We ran LAK on r2SCAN geometries on an O atom (bonded to 4 In; 3.41 Å from the defect) at interstitial H (charge -1; as a hydroxyl; nearest metals Zn at 2.5 Å, In at 2.6 Å, In at 2.6 Å, In at 3.0 Å and In at 3.3 Å) in amorphous In-Ga-Zn oxide (In:Ga:Zn = 10:1:1) (remark: such values missed their lab check; a learned potential made the glass; it may ionize in a larger cell; metals trap two of the electrons, and in HSE06 such forms are almost never as stable as charge +1) and found that its ¹⁷O quadrupole coupling constant (C_Q) is -1.92 MHz.

We ran DFT-r2SCAN on an O atom (bonded to 3 Ga; 2.92 Å from the defect) (the higher in coupling of 2 such) at an O vacancy holding two H (charge +2; as one H on metal and a hydroxyl; the missing O was bonded to 1 In and 2 Ga; nearest metals Ga at 1.8 Å, In at 2.1 Å, Ga at 2.2 Å, In at 3.3 Å and Ga at 3.6 Å) in amorphous ternary oxide containing indium and gallium in a mole ratio of 1 to 2 (remark: such values missed their lab check; a learned potential made the glass; the structure isn't a minimum in HSE06) and found that its ¹⁷O quadrupole coupling constant (C_Q) is 6.48 MHz and its asymmetry η_Q of the quadrupole coupling tensor is 0.17.

When an O atom (bonded to 1 In, 1 Ga and 2 Zn at 2.03 to 2.12 Å) in InGaZnO4 in the amorphous phase (defect-free, melt-quenched sample 2) is calculated with r2SCAN with semicore states (remark: such values missed their lab check; a learned potential made the glass), the ¹⁷O quadrupole coupling constant (C_Q) is -2.06 MHz.

We ran LAK on r2SCAN geometries on an O atom (bonded to 3 Ga; to 4 Ga without the defect; 3.20 Å from the defect) at interstitial H (charge -1; as a hydroxyl; nearest metals Ga at 2.0 Å, Ga at 2.5 Å, Ga at 2.5 Å, Ga at 3.1 Å and Ga at 3.7 Å) in Ga2O3 in the amorphous phase (remark: such values missed their lab check; a learned potential made the glass; metals trap two of the electrons, and in HSE06 such forms are almost never as stable as charge +1) and found that its ¹⁷O quadrupole coupling constant (C_Q) is 3.47 MHz.

When an O atom (bonded to 1 In and 3 Zn at 2.00 to 2.23 Å) in amorphous 1:1:4 indium-gallium-zinc oxide (defect-free, melt-quenched sample 1) is calculated with LAK on r2SCAN geometries (remark: such values missed their lab check; a learned potential made the glass), the ¹⁷O quadrupole coupling constant (C_Q) is 3.28 MHz.

When an O atom (bonded to 2 In and 2 Zn; 3.59 Å from the defect) (the higher in coupling of 2 such) at interstitial H (charge +1; as a hydroxyl; nearest metals Zn at 2.6 Å, In at 2.8 Å, Zn at 2.8 Å, In at 2.9 Å and Ga at 3.0 Å) in amorphous 5:1:3 indium-gallium-zinc oxide is calculated with DFT-r2SCAN (remark: such values missed their lab check; a learned potential made the glass; includes a lasting rearrangement of the glass; the sign means little, as η is near 1), the ¹⁷O quadrupole coupling constant (C_Q) is 2.46 MHz and the asymmetry η_Q of the quadrupole coupling tensor is 0.90.

When an O atom (bonded to 3 Ga; to 1 In and 2 Ga without the defect; 2.70 Å from the defect) at interstitial H (charge -1; as a hydroxyl; nearest metals Ga at 2.4 Å, Ga at 2.7 Å, In at 2.7 Å, Ga at 2.9 Å and Ga at 3.6 Å) in amorphous ternary oxide containing indium and gallium in a mole ratio of 1 to 5 is calculated with LAK on r2SCAN geometries (remark: such values missed their lab check; a learned potential made the glass; metals trap two of the electrons, and in HSE06 such forms are almost never as stable as charge +1; includes a lasting rearrangement of the glass), the ¹⁷O quadrupole coupling constant (C_Q) is 4.71 MHz.

When an O atom (bonded to 4 Zn; 2.98 Å from the defect) at an O vacancy (charge 0; the missing O was bonded to 1 In, 2 Ga and 1 Zn; nearest metals Ga at 1.7 Å, Ga at 1.7 Å, Zn at 1.8 Å, In at 2.7 Å and Ga at 3.2 Å) in amorphous 1:3:6 indium-gallium-zinc oxide is calculated with HSE06 on r2SCAN geometries (remark: such values missed their lab check; a learned potential made the glass), the ¹⁷O quadrupole coupling constant (C_Q) is 1.83 MHz.

When an O atom (bonded to 3 Ga; 3.49 Å from the defect) at an O vacancy holding two H (charge +2; as one H on metal and a hydroxyl; the missing O was bonded to 2 In, 1 Ga and 1 Zn; nearest metals Ga at 1.7 Å, In at 2.2 Å, Zn at 2.6 Å, In at 2.7 Å and Ga at 3.7 Å) in amorphous In-Ga-Zn oxide (In:Ga:Zn = 1:3:2) is calculated with HSE06 on r2SCAN geometries (remark: such values missed their lab check; a learned potential made the glass), the ¹⁷O quadrupole coupling constant (C_Q) is 4.52 MHz.

When an O atom (bonded to 3 In and 2 Zn at 2.16 to 2.40 Å) in amorphous ternary oxide containing indium and zinc in a mole ratio of 1 to 1 (defect-free, melt-quenched sample 4) is calculated with DFT-r2SCAN (remark: such values missed their lab check; a learned potential made the glass; the sign means little, as η is near 1), the ¹⁷O quadrupole coupling constant (C_Q) is -1.72 MHz and the asymmetry η_Q of the quadrupole coupling tensor is 0.90.

When an O atom (bonded to 3 In at 2.12 to 2.21 Å) in amorphous 4:2:3 indium-gallium-zinc oxide (defect-free, melt-quenched sample 5) is calculated with LAK on r2SCAN geometries (remark: such values missed their lab check; a learned potential made the glass), the ¹⁷O quadrupole coupling constant (C_Q) is 3.59 MHz.

When an O atom (bonded to 1 In, 1 Ga and 1 Zn; 3.07 Å from the defect) at an O vacancy holding one H (charge +1; as H on metal; the missing O was bonded to 1 In and 2 Zn; nearest metals Zn at 1.8 Å, Zn at 1.9 Å, In at 2.8 Å, Zn at 2.8 Å and Zn at 3.3 Å) in amorphous In-Ga-Zn oxide (In:Ga:Zn = 1:1:2) is calculated with DFT-r2SCAN (remark: such values missed their lab check; a learned potential made the glass), the ¹⁷O quadrupole coupling constant (C_Q) is 4.40 MHz and the asymmetry η_Q of the quadrupole coupling tensor is 0.35.